DFT results

Crystal, System, Theory, Remark, Initial-state In 1s core-level binding energy shift relative to the In average in the defect-free film [eV], "In 1s BE shift (initial state only, same atom, defective minus pristine) [eV]"
amorphous In-Ga-Zn-O (In:Ga:Zn = 4:1:1), "In atom (bonded to 5 O; to 6 O without the defect; 4.00 Å from the defect) at an O vacancy (charge +2; the missing O was bonded to 2 In and 1 Ga; nearest metals In at 2.1 Å, In at 2.2 Å, Ga at 2.2 Å, In at 3.2 Å and In at 3.9 Å)", r2SCAN, "not checked against measurements; a learned potential made the glass; without the cell's charged background, about 0.2 eV higher per unit of positive charge; with the core hole its sign may differ", 0.10, 0.30
amorphous In-Ga-Zn oxide (In:Ga:Zn = 5:1:3), "In atom (bonded to 4 O; to 5 O without the defect; 2.19 Å from the defect) at an O vacancy (charge 0; the missing O was bonded to 4 In; nearest metals In at 1.8 Å, In at 2.2 Å, In at 2.3 Å, In at 2.5 Å and In at 3.7 Å)", r2SCAN, not checked against measurements; a learned potential made the glass; with the core hole its sign may differ, 0.54, 0.37
a-In-Zn-O (cation ratio In:Zn = 1:1), "In atom (bonded to 5 O; 2.59 Å from the defect) at interstitial H (charge -1; as a hydroxyl; nearest metals In at 2.6 Å, In at 2.6 Å, Zn at 2.7 Å, In at 2.7 Å and In at 2.9 Å)", r2SCAN, "not checked against measurements; a learned potential made the glass; it may ionize in a larger cell; metals trap two of the electrons, and in HSE06 such forms are almost never as stable as charge +1; without the cell's charged background, about 0.2 eV higher per unit of positive charge; with the core hole its sign may differ", 0.30, -0.17
glassy InGaZnO₄, "In atom (bonded to 6 O; 3.52 Å from the defect) at an O vacancy holding two H (charge 0; as two H on metals; the missing O was bonded to 2 Ga and 1 Zn; nearest metals Ga at 1.9 Å, Zn at 2.1 Å, Ga at 2.5 Å, Ga at 3.1 Å and Zn at 3.4 Å)", r2SCAN, not checked against measurements; a learned potential made the glass; with the core hole its sign may differ, -0.26, -0.08
amorphous In-Ga-Zn-O (In:Ga:Zn = 1:2:1), "In atom (neighbours O at 2.07, 2.09, 2.14, 2.18 and 2.28 Å; nearest metal Ga at 2.88 Å; 2.44 Å from the defect) at interstitial H (charge +1; as a hydroxyl; nearest metals Zn at 2.4 Å, Ga at 2.4 Å, In at 2.4 Å, Ga at 2.8 Å and In at 2.8 Å)", r2SCAN, "not checked against measurements; a learned potential made the glass; without the cell's charged background, about 0.2 eV higher per unit of positive charge; with the core hole its sign may differ", 0.40, 0.35
a-In-Ga-O (cation ratio In:Ga = 3:1), "In atom (bonded to 5 O; to 6 O without the defect; 2.31 Å from the defect) at an O vacancy holding one H (charge +1; as H on metal; the missing O was bonded to 4 In; nearest metals In at 2.1 Å, In at 2.2 Å, In at 2.3 Å, In at 3.0 Å and Ga at 3.3 Å)", r2SCAN, "not checked against measurements; a learned potential made the glass; without the cell's charged background, about 0.2 eV higher per unit of positive charge; with the core hole its sign may differ", -0.48, 0.30
amorphous In-Ga-Zn-O (In:Ga:Zn = 3:1:2), "In atom (with a share of the trapped electrons; neighbours O at 2.19, 2.19 and 2.23 Å; H at 2.33 Å; nearest metal In at 3.02 Å; 2.1 Å from the defect) at an O vacancy holding one H (charge -1; as H on metal; the missing O was bonded to 2 In, 1 Ga and 1 Zn; nearest metals Zn at 1.9 Å, Ga at 2.0 Å, In at 2.1 Å, In at 2.4 Å and Ga at 3.4 Å)", r2SCAN, "not checked against measurements; a learned potential made the glass; it may ionize in a larger cell; metals trap two of the electrons, and in HSE06 such forms are almost never as stable as charge +1; without the cell's charged background, about 0.2 eV higher per unit of positive charge; with the core hole its sign may differ", 0.57, 0.12
amorphous In-Ga-Zn-O (In:Ga:Zn = 2:1:1), "In atom (neighbours O at 2.05, 2.14, 2.17, 2.32, 2.42 and 2.42 Å; nearest metal Zn at 3.19 Å; 2.65 Å from the defect) at interstitial H (charge +1; as a hydroxyl; nearest metals In at 2.6 Å, In at 2.7 Å, In at 2.7 Å, Zn at 2.8 Å and Ga at 3.2 Å)", r2SCAN, "not checked against measurements; a learned potential made the glass; without the cell's charged background, about 0.2 eV higher per unit of positive charge; with the core hole its sign may differ", 0.72, 0.44
amorphous In-Ga-Zn-O (In:Ga:Zn = 10:1:1), "In atom (with a share of the trapped electrons; neighbours O at 2.10, 2.13, 2.16 and 2.35 Å; nearest metal In at 2.83 Å; 3.87 Å from the defect) at interstitial H (charge -1; as a hydroxyl; nearest metals Ga at 2.4 Å, In at 2.8 Å, In at 3.0 Å, In at 3.1 Å and In at 3.1 Å)", r2SCAN, "not checked against measurements; a learned potential made the glass; metals trap two of the electrons, and in HSE06 such forms are almost never as stable as charge +1; includes a lasting rearrangement of the glass; without the cell's charged background, about 0.2 eV higher per unit of positive charge; with the core hole its sign may differ", 0.38, 0.22
glassy In₂O₃, "In atom (bonded to 6 O; 3.73 Å from the defect) at interstitial H (charge -1; as H on metal; nearest metals In at 1.8 Å, In at 2.0 Å, In at 2.5 Å, In at 3.3 Å and In at 3.7 Å)", r2SCAN, "not checked against measurements; a learned potential made the glass; usually not the lowest form at this charge; without the cell's charged background, about 0.2 eV higher per unit of positive charge; with the core hole its sign may differ", -0.51, -0.17
amorphous In-Ga-Zn oxide (In:Ga:Zn = 3:1:1), "In atom (with a share of the trapped electrons; neighbours O at 2.12, 2.16, 2.18 and 2.57 Å; nearest metal Zn at 2.93 Å; 1.77 Å from the defect) at an O vacancy (charge 0; the missing O was bonded to 2 In and 2 Zn; nearest metals In at 1.8 Å, Zn at 2.0 Å, Zn at 2.1 Å, In at 2.4 Å and Zn at 3.2 Å)", r2SCAN, not checked against measurements; a learned potential made the glass; with the core hole its sign may differ, 0.20, 0.23
amorphous In-Ga-Zn-O (In:Ga:Zn = 5:1:6), "In atom (with a share of the trapped electrons; neighbours O at 2.22, 2.27, 2.31 and 2.62 Å; nearest metal Zn at 2.91 Å; 2.6 Å from the defect) at an O vacancy holding one H (charge -1; as H on metal; the missing O was bonded to 4 In; nearest metals In at 1.7 Å, In at 2.2 Å, In at 2.3 Å, In at 2.6 Å and In at 3.7 Å)", r2SCAN, "not checked against measurements; a learned potential made the glass; it may ionize in a larger cell; metals trap two of the electrons, and in HSE06 such forms are almost never as stable as charge +1; without the cell's charged background, about 0.2 eV higher per unit of positive charge; with the core hole its sign may differ", 0.37, -0.08
amorphous In-Ga-Zn oxide (In:Ga:Zn = 3:2:1), "In atom (bonded to 5 O; 3.96 Å from the defect) at an O vacancy holding one H (charge -1; as H on metal; the missing O was bonded to 2 In, 1 Ga and 1 Zn; nearest metals Ga at 2.1 Å, In at 2.1 Å, Zn at 2.4 Å, In at 2.5 Å and In at 3.6 Å)", r2SCAN, "not checked against measurements; a learned potential made the glass; metals trap two of the electrons, and in HSE06 such forms are almost never as stable as charge +1; includes a lasting rearrangement of the glass; without the cell's charged background, about 0.2 eV higher per unit of positive charge; with the core hole its sign may differ", 0.27, 0.10
amorphous In-Ga oxide (In:Ga = 2:1), "In atom (bonded to 6 O; 3.28 Å from the defect) at interstitial H (charge -1; as H on metal; nearest metals Ga at 1.5 Å, Ga at 2.6 Å, Ga at 2.9 Å, In at 2.9 Å and In at 3.3 Å)", r2SCAN, "not checked against measurements; a learned potential made the glass; usually not the lowest form at this charge; includes a lasting rearrangement of the glass; without the cell's charged background, about 0.2 eV higher per unit of positive charge; with the core hole its sign may differ", -0.81, -0.19
amorphous In-Ga-Zn-O (In:Ga:Zn = 4:2:3), "In atom (bonded to 6 O; 3.67 Å from the defect) at interstitial H (charge +1; as a hydroxyl; nearest metals Zn at 2.3 Å, In at 2.6 Å, In at 2.6 Å, Zn at 2.6 Å and In at 3.0 Å)", r2SCAN, "not checked against measurements; a learned potential made the glass; the structure isn't a minimum in HSE06; includes a lasting rearrangement of the glass; without the cell's charged background, about 0.2 eV higher per unit of positive charge; with the core hole its sign may differ", -0.19, -0.06
amorphous In-Ga-Zn oxide (In:Ga:Zn = 1:1:2), "In atom (bonded to 5 O; 1.83 Å from the defect) at an O vacancy (charge 0; the missing O was bonded to 1 In, 1 Ga and 2 Zn; nearest metals Ga at 1.7 Å, Zn at 1.7 Å, In at 1.8 Å, Zn at 2.3 Å and In at 3.4 Å)", r2SCAN, not checked against measurements; a learned potential made the glass; with the core hole its sign may differ, 0.28, 0.21